Q: What does rVV10 give for 3R-CS₂Ta₂ in R3̄m (+2% biaxial strain parallel to (0001))?
A: The average DOS within approximately ±0.2 eV of the Fermi level is 0.295 states/eV per atom, the energy difference ΔE with respect to the unstrained lattice is 12.27 meV/atom and the mean in-plane stress σ∥ (positive = tensile) is 5.905 GPa.

Q: What does GGA-PBEsol give for PtRu₄ in Immm (constrained to the Ru₄Ni lattice)?
A: The average DOS within approximately ±0.2 eV of the Fermi level is 0.800 states/eV per atom.

Task: estimate the LAK result for Co₃IrZr₂ in R3̄m.
Answer: average DOS within approximately ±0.2 eV of the Fermi level 1.131 states/eV per atom

Q: What does GGA-PBEsol give for Ge₂In₄La₂Ni in I4/mmm?
A: The average DOS within approximately ±0.2 eV of the Fermi level is 0.398 states/eV per atom.